Crystal; Symmetry; Case; Theory; Result
W3TeF16; P1; without spin polarization; r2SCAN+rVV10; "density 5.15 g/cm³; cohesive energy 4.74 eV/atom"
Ir2CaSi2(102) surface; Pnma; -; r²SCAN; surface energy 1.5 J/m2
Ti16Os16Ir16Ga15Ge; Fmm2; -; r²SCAN; "shear modulus 126 GPa; Young's modulus 327 GPa"
LaTaO4 (lanthanum orthotantalate); C2/c; -; HSEsol; "calculated least direct gap 5.76 eV; density 7.93 g/cm³; energy above competing phases 9 meV/atom"
Mg5SrN4; P-3m1; -; HSE; formation energy -0.7 eV/atom
In2Tl2PtPd3Ba2; C2; -; r²SCAN; formation energy -0.6 eV/atom
Cu3VO4 (copper(I) orthovanadate); R3c; -; r2SCAN+U; net magnetic moment 0.0 μB/atom
CoRe5Zr3(01-12) surface; R-3; -; r²SCAN; surface energy 2.9 J/m2
Be2Zn2CdS5; P21; P-for-S substitution; the study of a defect (r2SCAN+rVV10, along one configuration coordinate); "defect's Huang-Rhys factor 9.4; room-temperature width of the acceptor's emission band 0.35 eV"
PdRb2GeO4(112) surface; P-1; -; r²SCAN; surface energy 0.6 J/m2
PtPa3(101) surface; Pnma; -; r²SCAN; surface energy 1.6 J/m2
YO(OH); P21/m; -; r²SCAN; formation energy -2.9 eV/atom
ThCu2Zn9; I41/amd; -; r²SCAN; bulk modulus 112 GPa
Ga2Cu2Ca(001) surface; I4/mmm; -; r²SCAN; surface energy 1.0 J/m2
Hf7NiO16; C2/c; -; r²SCAN; "density 9.27 g/cm³; energy above competing phases 85 meV/atom; cohesive energy 7.30 eV/atom"
VCoPt2; I4/mmm; -; r²SCAN; calculated band gap 0.0 eV